Computed values

rev-vdW-DF2 gives solid W(C3H5N)(MeCN)Cl4 (C3H5N has SMILES C=CC[N-2]) (molecular crystal, space group P21, 2 formula units per primitive cell, an ordered model of a disordered crystal) a ρ_calc of 2.555 g/cm^3, a unique-axis cell parameter of 7.420 Å and a lowest non-acoustic phonon frequency at the Gamma point of 20 1/cm.

HISS predicts that interstitial N in monoclinic HfO2 in P21/c (net spin 0 μB at charge +3 and 1 μB at charge +2) (remark: such barriers missed their lab check, and real ones can be far lower) has a non-radiative electron-capture barrier by Marcus theory, starting from charge state +3 of 2.40 eV.